crystal & space group & system & method & remark & result \\
\hline
splitting of adsorbed HF into fluorine and hydrogen adatoms on the aluminum-terminated (110) face of gamma-phase TiAl & - & - & rev-vdW-DF2 & this method missed its lab check & activation energy from the adsorbed reactant 0.21 eV; transition-state energy referenced to the vapour-phase reactant -0.06 eV \\
InGaZnO4 & P2/m & Tc on Ga's site, Ga and Zn ordered in rows, charge +3, spin 1/2, about Cs symmetry, nucleus: Ga with 4 O at 1.84 to 1.91 Å, 3.3 Å from the atom with the most spin & DD-PBE0 on HSE06 geometries & the isotropic part lacks core polarization & A_iso(⁶⁹Ga) 29.6 MHz; anisotropic part (A∥ − a_iso)/2 of the ⁶⁹Ga hyperfine interaction 2.47 MHz \\
the gas-phase reaction BMe2(NHtBu) → BMe2 + NHtBu & - & - & ωB97M(2)//PBE0-D3(BJ) & not checked against measurements & bond-breaking enthalpy at 298 K 544.7 kJ mol⁻¹ \\
SiCl3CH2CHCH2* → CH2CHCH2* + SiCl3* reaction on silicon-terminated MnP-type RhSi(011) (axes b < a < c) & - & - & harmonic transition-state theory on RPBE//rev-vdW-DF2 & - & log10 of the reverse rate constant in s⁻¹ at 300 °C, per site at unit coverages -3.4; log10 of the reactive sticking coefficient at 300 °C -18.9 \\
Hf0.5Zr0.5O2 in the polar orthorhombic Pca2_1 structure with Al replacing 6.25% and Ga replacing 6.25% of the cations, charge-balanced by vacancies on 3.12% of the O sites & - & stress-free, one Hf14Zr14Al2Ga2O62 SQS, homogeneous ferroelectric reversal, oxygen shifting across the cation planes via the Pbcm phase & HSE06 on r2SCAN+rVV10 geometries & not checked against measurements; the polar phase is strongly distorted; includes an atom's hop to another site & barrier height for polarization switching 164.6 meV per formula unit \\
the reaction Mo(OH)F4* → MoF4* + OH* on Mo(110) & - & - & r2SCAN+rVV10//rev-vdW-DF2 & this method puts whole depositions too far uphill & reaction energy E_rxn, non-interacting separate adsorbates -0.55 eV \\
S on the Si site at the coincidence interface between tetragonal MoSi2(110) and Ti-terminated TiN(111) & - & area per solute 0.71 nm², supercell with 4:9 surface cells, rotation angle 0.1°, in-plane strains in TiN of 0.9% and 0.6% & DFT (PBEsol) & the same calculation in r2SCAN missed its lab check; an idealized interface, with no sites tried inside the TiN; the conductor would break within itself first & Rice-Wang change in cleavage work per impurity atom (negative when embrittling), impurity left on the MoSi2 side of the cleaved interface -0.71 eV \\
an isolated pair of neutral K and Ta atoms & - & lowest electronic state found, relative to the separate atoms & scalar-relativistic LDA & not checked against measurements; lacks spin-orbit coupling, which matters here & E_int at R = 1.6 Å 10.91 eV; E_int at R = 1.8 Å 4.363 eV; E_int at R = 2 Å 1.619 eV; E_int at R = 2.2 Å 0.400 eV; E_int at R = 2.4 Å -0.411 eV; E_int at R = 2.6 Å -0.884 eV \\